{"formula": "free-standing (-101) slab of monoclinic (P21/c) Hf0.5Zr0.5O2 with 7 cation layers", "case": "clean surfaces, Hf and Zr occupying alternate lattice planes", "xc": "LDA on r²SCAN+rVV10 geometries", "remark": "not checked against measurements", "surface energy (mean of both faces) [J/m²]": 1.57, "energy relative to the bulk monoclinic (P21/c) phase [meV per cation]": 490.2, "magnitude of the difference between its faces' vacuum levels [eV]": 0.01}
{"formula": "a free-standing (110) film of 6 cation layers cut from tetragonal (P42/nmc) HfO2", "case": "indexed on a 3.6 × 3.6 × 5.2 Å cell, at +3% biaxial strain, bare, held to its symmetry", "xc": "LDA on r²SCAN+rVV10 geometries", "remark": "not checked against measurements; keeps its phase only while its symmetry is held", "surface energy (mean of both faces, relative to the equally strained crystal) [J/m²]": 2.40, "energy relative to the bulk monoclinic (P21/c) phase without strain [meV per cation]": 929.1, "magnitude of the difference between its faces' vacuum levels [eV]": 0.00}
{"formula": "free-standing (010) slab of monoclinic (P21/c) ZrO2 with 3 cation layers", "case": "without adsorbed species", "xc": "HSE06 on r²SCAN+rVV10 geometries", "remark": "not checked against measurements; it may have no barrier to the lower form; only metastable", "surface energy (mean of both faces) [J/m²]": 1.92, "energy relative to the bulk monoclinic (P21/c) phase [meV per cation]": 1072.6, "magnitude of the difference between its faces' vacuum levels [eV]": 0.00}